DFT results

HSE06 run on AlN, hafnium at the aluminum position neighboring hafnium at the aluminum position, charge +1, spin 1/2, about Cs symmetry, nucleus: Al with 4 N at 1.85 to 1.90 Å, 3.24 Å from the atom with the most spin (remark: the isotropic part lacks core polarization) finished: principal ²⁷Al hyperfine coupling of smallest magnitude = 12.0 MHz, intermediate-magnitude principal component of A(²⁷Al) = 12.5 MHz, principal ²⁷Al hyperfine coupling of largest magnitude = 15.0 MHz